First-principles data

- tetragonal YNi2SiP (space group I4mm, tetragonal): r²SCAN phonon-limited resistivity along the most conductive direction at 300 K 8.99 μΩ-cm, ρ_max/ρ_min over crystal directions 2.00, Ziman resistivity ρe-ph at T = 77 K (r²SCAN) 1.64 μΩ-cm, r2SCAN relative temperature coefficient of the electron-phonon resistivity, d(ln ρ)/dT, at 300 K 0.386 % per K, Drude relaxation time at 300 K (r2SCAN) 16.9 fs, r2SCAN plasma frequency 4.63 eV
- tetragonal NaCu2P2 (space group I4/mmm, tetragonal): GGA-PBEsol phonon-limited resistivity along the most conductive direction at 300 K 8.28 μΩ-cm, ρ_max/ρ_min over crystal directions 1.39, Ziman resistivity ρe-ph at T = 77 K 1.40 μΩ-cm, temperature coefficient of resistivity (TCR) due to electron-phonon scattering at 300 K 0.38 % per K, τ_Drude(300 K) 22.3 fs, plasma frequency (PBEsol) 4.65 eV
- tetragonal LaRu2Ge2 (space group I4/mmm, tetragonal): r²SCAN phonon-limited resistivity along the most conductive direction at 300 K 11.22 μΩ-cm
- cubic MgNiH3 (space group Pm-3m, cubic): GGA-PBEsol phonon-limited resistivity along the most conductive direction at 300 K 9.73 μΩ-cm, ρ_max/ρ_min over crystal directions 1.00, ρ(300 K) for 8 nm × 8 nm wire 14.9 μΩ-cm, phonon-limited resistivity–density product at 300 K 38.2 μΩ cm g/cm³
- hexagonal Li5Si (space group P6/mmm, hexagonal): GGA-PBEsol phonon-limited resistivity along the most conductive direction at 300 K 28.34 μΩ-cm, ρ_max/ρ_min over crystal directions 1.36, Ziman resistivity ρe-ph at T = 77 K 3.46 μΩ-cm, temperature coefficient of resistivity (TCR) due to electron-phonon scattering at 300 K 0.39 % per K, τ_Drude(300 K) 7.8 fs, plasma frequency (PBEsol) 4.49 eV
- tetragonal SrAg2Ge2 (space group I4/mmm, tetragonal): r²SCAN phonon-limited resistivity along the most conductive direction at 300 K 9.37 μΩ-cm, ρ_max/ρ_min over crystal directions 1.77, Ziman resistivity ρe-ph at T = 77 K (r²SCAN) 2.42 μΩ-cm, r2SCAN relative temperature coefficient of the electron-phonon resistivity, d(ln ρ)/dT, at 300 K 0.352 % per K, Drude relaxation time at 300 K (r2SCAN) 13.0 fs, r2SCAN plasma frequency 5.35 eV
- hexagonal WP (space group P-6m2, hexagonal): GGA-PBEsol phonon-limited resistivity along the most conductive direction at 300 K 7.09 μΩ-cm, ρ_max/ρ_min over crystal directions 1.69, ρ(300 K) for 8 nm × 8 nm wire 14.3 μΩ-cm
- L12 YPt3 (space group Pm-3m, cubic): GGA-PBEsol phonon-limited resistivity along the most conductive direction at 300 K 14.06 μΩ-cm, ρ_max/ρ_min over crystal directions 1.00, Ziman resistivity ρe-ph at T = 77 K 2.69 μΩ-cm, temperature coefficient of resistivity (TCR) due to electron-phonon scattering at 300 K 0.35 % per K, τ_Drude(300 K) 14.0 fs, plasma frequency (PBEsol) 4.99 eV
- tetragonal RhHgCd (space group P4/mmm, tetragonal): GGA-PBEsol phonon-limited resistivity along the most conductive direction at 300 K 4.99 μΩ-cm, ρ_max/ρ_min over crystal directions 1.90, Ziman resistivity ρe-ph at T = 77 K 1.20 μΩ-cm, temperature coefficient of resistivity (TCR) due to electron-phonon scattering at 300 K 0.35 % per K, τ_Drude(300 K) 30.7 fs, plasma frequency (PBEsol) 5.19 eV
- monoclinic LiPt2Cu (space group P2/m, monoclinic): r²SCAN phonon-limited resistivity along the most conductive direction at 300 K 3.51 μΩ-cm
- tetragonal BaIr2B2 (space group I4/mmm, tetragonal): GGA-PBEsol phonon-limited resistivity along the most conductive direction at 300 K 21.37 μΩ-cm, ρ_max/ρ_min over crystal directions 1.65, ρ(300 K) for 8 nm × 8 nm wire 41.6 μΩ-cm
- tetragonal AcAgBi2 (space group P4/nmm, tetragonal): r²SCAN phonon-limited resistivity along the most conductive direction at 300 K 26.46 μΩ-cm, ρ_max/ρ_min over crystal directions 15.89, Ziman resistivity ρe-ph at T = 77 K (r²SCAN) 9.04 μΩ-cm, r2SCAN relative temperature coefficient of the electron-phonon resistivity, d(ln ρ)/dT, at 300 K 0.34 % per K, Drude relaxation time at 300 K (r2SCAN) 6.1 fs, r2SCAN plasma frequency 4.57 eV
- LiBaAuSbAs (space group P4/nmm): r²SCAN phonon-limited resistivity along the most conductive direction at 300 K 29.27 μΩ-cm, ρ_max/ρ_min over crystal directions 28.19, Ziman resistivity ρe-ph at T = 77 K (r²SCAN) 9.55 μΩ-cm, r2SCAN relative temperature coefficient of the electron-phonon resistivity, d(ln ρ)/dT, at 300 K 0.34 % per K, Drude relaxation time at 300 K (r2SCAN) 7.1 fs, r2SCAN plasma frequency 4.00 eV
- hexagonal SrPtSb (space group P-6m2, hexagonal): GGA-PBEsol phonon-limited resistivity along the most conductive direction at 300 K 20.37 μΩ-cm, ρ_max/ρ_min over crystal directions 5.03, ρ(300 K) for 8 nm × 8 nm wire 30.7 μΩ-cm
- YSiH (space group Cmcm): GGA-PBEsol phonon-limited resistivity along the most conductive direction at 300 K 10.59 μΩ-cm, ρ_max/ρ_min over crystal directions 2.55, Ziman resistivity ρe-ph at T = 77 K 1.83 μΩ-cm, temperature coefficient of resistivity (TCR) due to electron-phonon scattering at 300 K 0.444 % per K, τ_Drude(300 K) 24.9 fs, plasma frequency (PBEsol) 3.49 eV
- CaNi2P2 (space group I4/mmm): GGA-PBEsol phonon-limited resistivity along the most conductive direction at 300 K 8.31 μΩ-cm, ρ_max/ρ_min over crystal directions 2.00, Ziman resistivity ρe-ph at T = 77 K 1.50 μΩ-cm, temperature coefficient of resistivity (TCR) due to electron-phonon scattering at 300 K 0.39 % per K, τ_Drude(300 K) 17.8 fs, plasma frequency (PBEsol) 4.70 eV